When LaPtZn [Pnma] is calculated with r2SCAN, the bulk modulus K is 93 GPa.
When Th$_{2}$AsP$_{2}$ [P4/nmm, No. 129] (species: P, start: crystal) is calculated with rev-vdW-DF2, the releasable P content by mass is 10.3 %.
When the calcium copper selenide CaCu$_{2}$Se$_{2}$ [P-3m1, No. 164] is calculated with r2SCANh, the calculated E$_{g}$ is 1.85 eV.
When the manganese rhodium arsenide Mn$_{2}$Rh$_{3}$As [P-3m1, No. 164] is calculated with r2SCAN, the average volume per atom is 14.1 A^3/atom.